Relaxed structures from a DFT study of the aqueous cleavage of the Ge-O bond of Ge(OH)-OGeOH (a cluster model of GeO) by acid hydrolysis with H3O⁺; 3 further explicit waters

They can include metastable forms and fragments. Learned potentials proposed many of the starting structures.

The reactants' complex (2 Ge, 11 H and 7 O atoms, charge +1, singlet), relaxed in B3LYP-D4 in a continuum of water:
20
pbc="F F F"
O 1.154 1.973 -0.622
Ge -0.423 2.118 -1.6
O -1.342 1.096 -0.402
Ge -2.505 -0.302 -0.448
O -1.814 -0.997 -2.021
O 1.766 -0.426 0.098
O -0.788 1.543 2.277
O 0.818 -1.692 -1.903
O 0.407 -0.877 2.211
H 1.892 2.473 -1.012
H 0.853 -2.658 -1.826
H 1.569 0.545 -0.147
H 1.234 -0.639 0.956
H -1.027 1.496 1.321
H -1.634 1.605 2.746
H 1.385 -0.99 -0.679
H -0.146 -1.465 -1.973
H -0.05 -0.008 2.368
H 0.968 -1.025 2.989
H -2.316 -1.77 -2.332

The products' complex (2 Ge, 11 H and 7 O atoms, charge +1, singlet), relaxed in B3LYP-D4 in a continuum of water:
20
pbc="F F F"
O 1.167 2.171 0.915
Ge 0.062 1.852 2.325
O -1.464 1.723 1.275
Ge 0.101 0.5 -2.173
O 0.144 2.275 -1.605
O 1.539 0 -0.737
O 1.265 -2.444 0.333
O -1.382 0.204 -0.864
O -1.465 -2.291 -0.107
H 0.727 2.391 0.051
H 0.614 2.837 -2.242
H 1.467 -0.915 -0.34
H 1.56 0.649 0.011
H -2.269 1.563 1.796
H 1.746 -3.151 -0.129
H 1.561 -2.497 1.257
H -1.469 -0.756 -0.548
H -1.413 0.801 -0.049
H -1.967 -2.458 0.705
H -0.522 -2.453 0.127

An intermediate (2 Ge, 11 H and 7 O atoms, charge +1, singlet), relaxed in B3LYP-D4 in a continuum of water:
20
pbc="F F F"
O -1.497 -1.254 2.09
Ge -2.411 0.174 2.908
O -1.407 1.449 2.144
Ge 0.179 1.802 1.286
O 0.84 -0.15 1.481
O -1.831 -0.966 -0.634
O -0.635 1.366 -0.552
O 1.966 -0.97 -0.738
O 1.362 1.216 -2.358
H -1.754 -2.128 2.43
H 0.074 -0.752 1.692
H 1.853 -0.226 -1.373
H -1.296 -1.606 -1.129
H -1.105 0.47 -0.615
H -1.73 -1.217 0.314
H 0.058 1.369 -1.269
H 2.922 -1.116 -0.678
H 1.297 -0.501 0.649
H 1.134 1.076 -3.291
H 1.982 1.964 -2.355

An intermediate (2 Ge, 11 H and 7 O atoms, charge +1, singlet), relaxed in B3LYP-D4 in a continuum of water:
20
pbc="F F F"
O -1.603 -0.11 1.753
Ge -1.664 1.379 2.929
O -0.173 2.137 2.313
Ge 1.356 1.902 1.281
O 1.055 -0.208 1.285
O -1.522 0.613 -0.772
O 0.387 2.142 -0.366
O 1.91 -1.435 -0.968
O -0.567 -1.32 -2.183
H -2.268 -0.788 1.963
H 0.091 -0.412 1.393
H 2.319 -2.303 -0.818
H -1.665 0.269 0.165
H -0.7 1.289 -0.659
H -1.186 -0.175 -1.331
H 0.985 2.235 -1.125
H 2.577 -0.92 -1.451
H 1.376 -0.668 0.462
H -1.038 -2.161 -2.073
H 0.33 -1.465 -1.798

An intermediate (2 Ge, 11 H and 7 O atoms, charge +1, singlet), relaxed in B3LYP-D4 in a continuum of water:
20
pbc="F F F"
O 1.102 1.593 2.034
Ge -0.647 1.707 1.613
O -0.825 -0.13 1.116
Ge 0.411 -1.703 0.692
O 1.808 -0.954 1.678
O -1.072 -0.131 -2.354
O 1.065 -0.706 -0.94
O -3.007 -0.587 -0.377
O 2.338 1.575 -0.562
H 1.457 0.66 2.017
H 2.03 -1.51 2.442
H -1.822 -0.319 -1.746
H -1.223 -0.688 -3.133
H 0.288 -0.488 -1.548
H -1.704 -0.3 0.67
H 1.575 0.153 -0.786
H -3.398 -1.474 -0.321
H -3.756 0.028 -0.312
H 2.079 1.799 0.356
H 3.303 1.477 -0.539

An intermediate (2 Ge, 11 H and 7 O atoms, charge +1, singlet), relaxed in B3LYP-D4 in a continuum of water:
20
pbc="F F F"
O 1.598 0.54 3.773
Ge 1.453 2.287 3.399
O 0.061 2.053 2.111
Ge -0.838 0.463 0.943
O -0.349 -0.628 2.376
O -1.195 -1.184 -2.943
O -0.977 -1.72 -0.239
O 1.07 0.312 0.069
O 1.009 0.408 -2.528
H 0.926 -0.019 3.291
H -0.322 -1.564 2.12
H -0.243 2.907 1.755
H -2.02 -0.757 -3.225
H -1.079 -1.936 -3.546
H -1.1 -1.566 -1.206
H -1.788 -2.17 0.047
H 1.061 0.387 -0.946
H 1.673 1.001 0.396
H 0.85 1.301 -2.872
H 0.209 -0.115 -2.777

An intermediate (2 Ge, 11 H and 7 O atoms, charge +1, singlet), relaxed in B3LYP-D4 in a continuum of water:
20
pbc="F F F"
O 0.814 -1.137 1.512
Ge -0.153 -0.884 3.015
O -0.44 0.975 2.683
Ge -0.396 2.241 0.979
O 1.096 1.266 0.322
O -0.959 -0.599 -1.757
O 1.306 0.504 -2.256
O -1.547 1.083 0.019
O -0.315 -2.7 -0.417
H 0.995 -0.301 0.999
H 1.923 1.665 0.639
H -0.722 -1.473 -1.275
H -0.074 -0.209 -2.092
H -0.915 1.412 3.414
H 1.314 0.889 -1.338
H 1.268 1.262 -2.859
H -1.254 0.079 -1.017
H -2.451 1.431 -0.029
H 0.165 -2.251 0.324
H 0.347 -3.25 -0.865
